GaAl2P2Sb (P3m1, no. 156) | PBE (remark: without LO-TO splitting) | highest optical phonon frequency at Γ: 422 cm⁻¹